Simulation summary

LaGa2Sb (P4/mmm) was studied in DFT-PBEsol, where its density of electronic states g(E) within roughly 0.2 eV on either side of the Fermi level equals 0.409 states/eV per atom.
YPd4Cu2Si (R-3m, rhombohedral) (under biaxial strain of -0.75% in the (0001) plane) was studied in DFT (LDA), where its density of electronic states g(E) within roughly 0.2 eV on either side of the Fermi level equals 0.467 states/eV per atom.
L12 YTl3 was studied in LDA+SOC (remark: doubtful), where its density of electronic states g(E) within roughly 0.2 eV on either side of the Fermi level equals 0.525 states/eV per atom.
Within vdW-DF, Y2ScIrGa3Sn2 (Amm2, orthorhombic) is found to have a density of electronic states g(E) within roughly 0.2 eV on either side of the Fermi level of 0.319 states/eV per atom.
SnTaMoS6 (P3m1, trigonal) (at a pressure of 4.5 GPa) was studied in DFT-HSE06, where its density of electronic states g(E) within roughly 0.2 eV on either side of the Fermi level equals 0.205 states/eV per atom.
Within PBEsol+SOC, Ti4Ru (R-3m, rhombohedral) is found to have a density of electronic states g(E) within roughly 0.2 eV on either side of the Fermi level of 1.030 states/eV per atom.
Within DFT-PBEsol, FeCoNi2 (I4/mmm) (+2.4% biaxial strain in the (001) plane, other dimensions held) is found to have a density of electronic states g(E) within roughly 0.2 eV on either side of the Fermi level of 0.747 states/eV per atom, a mean Fermi velocity ⟨vF⟩ of 3.191 10⁵ m/s, a near-EF spin polarization of -59.12 %, a maximum local spin moment of 2.775 μB, a strain energy of 16.75 meV/atom and an average in-plane stress (tensile positive) of 10.68 GPa.
Within OFR2, Ru5CoNi2 (I4/mmm, tetragonal) (at a pressure of 8 GPa) is found to have a density of electronic states g(E) within roughly 0.2 eV on either side of the Fermi level of 1.067 states/eV per atom, a near-EF spin polarization of 1.27 % and a maximum local spin moment of 1.260 μB.